First-principles data

crystal, space group, case, theory, remark, result
an intermediate of the gas-phase ligand exchange Rh(acac)3 + BH3 → RhH(acac)2 + BH2OC(CH3)(CHC(CH3)(O)), -, "singlet, with both the old and the new bonds; acac: acetylacetonate", ωB97X-D3(BJ), -, ΔS with respect to the free reactants at 298 K and 1 bar -140.6 J/(mol K); r(Rh–B) for the extra bond linking the two reactants 2.57 angstrom; Rh-B Mayer bond order (extra bond between the reactants) 0.25; sum of Hirshfeld atomic charges Σq over the fragment from reactant 1 0.21 e
the first intermediate in the aqueous cleavage of the Si-O bond of Si(OH)3-OZr(OH)3 (a cluster model of a silicate of Zr) by HF2⁻, -, "3 further explicit waters, etchant at 1 mol/L, associative path; at this point: adduct", B3LYP-D4/C-PCM, -, d(Si–O) for the bond to the leaving group 1.658 angstrom; length of the new Si-F bond 1.764 angstrom; angle between the newly bound group and the leaving group at the reaction center 91 °
Ag in place of one Ni atom 0.2 Å below the Al/Ni-terminated NiAl(110) surface, -, -, r2SCAN+rVV10 on rescaled rev-vdW-DF2 geometries, the same calculation in rev-vdW-DF2 missed its lab check on pure metals, "energy to replace one nickel atom with silver, using solid silver and ferromagnetic solid nickel as reservoirs 0.56 eV; segregation energy ΔE_seg referenced to a like site 4.2 Å beneath the surface (negative values favour this site) -1.31 eV"
Au, Fm-3m, Re on Au's site, RPBE, the same calculation in PBEsol missed its lab check, defect relaxation volume -2.7 Å³; rate of change of formation energy with (111) in-plane biaxial tensile strain 12 meV/%; strain derivative of the defect formation energy under uniaxial tension along [100] 2 meV/%
"hydroxylated m-ZrO2(-111), bridging OH coverage 4.5 nm⁻²", -, "Mo(C6H6)2 adsorbed, 1.33 nm² surface unit cell", transition-state theory on optB88-vdW//r2SCAN+rVV10, not checked against measurements; a structure isn't fully relaxed, "Arrhenius parameter E_a of molecular desorption at 250 °C 0.83 eV; log10[k_des,mol (s⁻¹)] at 150 °C 6.5; log10[k_des,mol (s⁻¹)] at 250 °C 8.4; log10[k_des,mol (s⁻¹)] at 350 °C 9.7; log10[k_des,mol (s⁻¹)] at 450 °C 10.6"
otherwise H-terminated Si(110), -, "gain peak (mostly the Si-H stretch of SiH bonded to three Si; the lower in wavenumber of 2 such) in the infrared difference spectrum (after less before, reacting groups only, field normal to the surface, 20 cm-1 line width) of the step BH3(g) → BH2* + H* (at two bonded surface atoms (bare Si and bare Si)), 1.3 nm² supercell", r2SCAN+rVV10, the product may have lower forms, harmonic frequency 2158 cm-1
amorphous InGaZnO4 of low density (5.53 g/cm³), -, "In atom (bonded to 5 O at 2.05 to 2.43 Å), defect-free, quenched sample 4", r2SCAN, "such values missed their lab check, which had only other elements; a learned potential made the glass", ¹¹⁵In NMR quadrupolar coupling parameter C_Q -209 MHz; asymmetry parameter of the nuclear quadrupole interaction 0.50
electron-impact ion-pair formation from gas-phase GeF(NH2)2 giving Ge(NH2)2⁺ and F⁻, -, -, CCSD(T)//ωB97X-D3(BJ), not checked against measurements, thermochemical onset at 0 K 8.65 eV
an isolated pair of neutral Li and Ca atoms, -, "lowest electronic state found, classical scattering by the repulsive part of the potential, by centre-of-mass energy", scalar-relativistic PBE0, not checked against measurements, diffusion cross section at 100 eV 1.73 Å²; diffusion cross section at 300 eV 0.764 Å²; diffusion cross section at 1000 eV 0.288 Å²; diffusion cross section at 3000 eV 0.0961 Å²
"H_i defect in amorphous In-Ga oxide, cation ratio In:Ga = 2:1", -, averaged over samples, HSE06, "a learned potential made the glass; the activation energy is too high, to judge by measurements", "long-range diffusion barrier relative to the most stable site, q = +1 1.38 eV"
O vacancy in amorphous In–Ga–Zn–O with a cation ratio In:Ga:Zn of 3:1:1, -, -, r2SCAN, "a learned potential made the glass; not checked against measurements; the RPA puts such levels lower in energy; leaves out sites that trap nothing; some of its traps are shallow in r2SCAN, and may ionise in a larger cell", "standard deviation of the (+2/0) charge transition level over sites 0.32 eV; σ of ε(+2/0) over sites, after any downhill hop at each charge 0.27 eV; standard deviation among sites of the +2/0 charge transition level, both charge states confined to one site 0.31 eV"
"TiO2 (rutile phase, 8-f.u. supercell, 1 Ti replaced with Zr)", -, "monodomain epitaxial (001) film, misfit strain -2%, C2/m symmetry, a ≤ b in the ideal rutile setting, at 0 K and constant strain", r2SCAN+rVV10 with PBEsol's Born charges and ε∞, this method missed its lab check; functionals disagree on whether it's polar; undoped rutile TiO2 comes out much too soft, smallest eigenvalue of the static dielectric tensor 157; second-largest principal static dielectric constant 180; largest principal static dielectric constant 330